{"formula": "PtAl2 (platinum dialuminide)", "sg": "Fm-3m, no. 225", "case": "I bound to the Al vacancy, iodine with 4 Pt and 6 Al in its coordination shell", "xc": "r2SCAN meta-GGA", "remark": "not checked against measurements; the lowest interstitial has a host atom off its site, which may take a high barrier to reach; in the undisturbed crystal it would dissolve less, bind to vacancies much more strongly and perhaps move faster", "interstitial I–vacancy binding energy without zero-point correction (positive = attractive) [eV]": 1.59, "interstitial I–vacancy binding energy including zero-point energy (positive = attractive) [eV]": 1.58}
{"formula": "AlIr", "sg": "Pm-3m, no. 221", "case": "I bound to the Ir vacancy, iodine with 8 Al and 6 Ir in its coordination shell", "xc": "r²SCAN+rVV10 on rescaled r²SCAN geometries", "remark": "not checked against measurements; the real crystal is probably full of vacancies, unlike this ideal one; the small cell strains the interstitial, raising its energy", "interstitial I–vacancy binding energy without zero-point correction (positive = attractive) [eV]": 6.53, "energy released when the vacancy captures an interstitial I atom (positive if exothermic, with r²SCAN zero-point correction) [eV]": 6.54}
{"formula": "Ni3Si (trinickel silicide)", "sg": "Pm-3m, no. 221", "case": "I bound to the Ni vacancy, I coordinated by 11 Ni and 1 Si, one Si displaced from its lattice site onto the Ni sublattice", "xc": "RPBE on rescaled r²SCAN geometries", "remark": "not checked against measurements; the lowest interstitial has a host atom off its site, which may take a high barrier to reach; the whole cell distorts with the interstitial, so it may depend much on the cell's size; the small cell strains the interstitial, raising its energy", "interstitial I–vacancy binding energy without zero-point correction (positive = attractive) [eV]": 3.73, "energy released when the vacancy captures an interstitial I atom (positive if exothermic, with r²SCAN zero-point correction) [eV]": 3.73}